PBEsol ΔSCF on HSE06 geometries predicts that a Ge atom (bonded to 1 Si at 2.41 Å and 2 Ge at 2.45 to 2.52 Å; 2.1 Å from the defect's centre; 6.2 Å into the Si0.5Ge0.5 from the interface) at a Si vacancy (charge -1; spin moment 1 μB; 4.9 Å into the Si0.5Ge0.5 from the interface) in a stack of pseudomorphic Si0.5Ge0.5 on Si(001) (remark: atoms' shifts narrowly missed their lab check; one small model of the interface; the mean of any spin-split line) has a Ge 2p core-level shift (CLS) from the mean binding energy inside the Si₀.₅Ge₀.₅ in the absence of the defect of -0.67 eV.

PBEsol ΔSCF on HSE06 geometries gives a Ge atom (bonded to 4 Ge at 2.45 to 2.50 Å; 3.2 Å from the defect's centre; 2.0 Å into the Ge from the interface) at interstitial H (charge +1; 4.1 Å into the Ge from the interface) in a stack of Ge(001)–GeO₂ interface (remark: atoms' shifts narrowly missed their lab check; one small model of the interface) a Ge 2p core-level shift relative to the mean binding energy inside defect-free Ge of 0.23 eV, an initial-state component of the Ge 2p binding-energy shift, referenced to the average peak position inside the pristine germanium of 0.27 eV and a contribution of final-state effects to ΔEB(Ge 2p), measured from the mean EB inside the Ge without the defect of -0.04 eV.